Calculated properties

amorphous SiO2 with 4.1 OH/nm², reaction O-H* + MoF6 → O-MoF5* + HF at a full inhibitor layer of bis(dimethylamino)dimethylsilane (bound by SiMe2(NMe2)2 + H* → SiC4H12N* + C2H7N; 2.1 per nm²), less one molecule per cell,, surface cell area 1.45 nm² by HSE06-D3(BJ)//r2SCAN+rVV10 (remark: not checked against measurements; its electronic state is in doubt; one patch of a glass that a learned potential made; the reference layer relaxed to a lower form; the slab has a lower form) -> activation energy from the adsorbed state 1.14 eV
O3* → O2* + O* on Ir(111) at a MeCp precoverage of 1.2 nm⁻², supercell area of 1.61 nm² by RPBE//rev-vdW-DF2 (remark: no saddle, as the path falls straight to the products) -> ΔE from the separately adsorbed products to the top of the proposed path 2.02 eV, barrier along the proposed path, relative to the gas-phase reactant -1.86 eV
Cu_6 cluster on Si(111):H with each top-layer Si atom bonded to one H, unreacted with the surface by PBEsol (remark: the same calculation in r2SCAN+rVV10 missed its lab check; a larger cell may hold a lower, longer shape; rests on an intact structure that is metastable against reacting with the surface) -> energy of the heaped or upright form less the flat-lying form 0.29 eV
gas-phase reaction CuCp(OH2) → CuCp + H2O by a collision-limit estimate on CCSD(T)//PBE0-D3(BJ) (remark: not checked against measurements) -> log10 of an upper bound on the high-pressure rate constant in s⁻¹ at 200 °C 6.2, log10 of an upper bound on the high-pressure rate constant in s⁻¹ at 300 °C 7.9, log10 of an upper bound on the high-pressure rate constant in s⁻¹ at 400 °C 9.2